In4Te2SeS (Cm) was studied in PBE+D3(BJ), where its E_f equals -0.38 eV atom⁻¹. Within PET-OMat-S+D3(BJ) (machine-learned potential), Al2GaP2As (P3m1) is found to have an E_f of -0.47 eV atom⁻¹.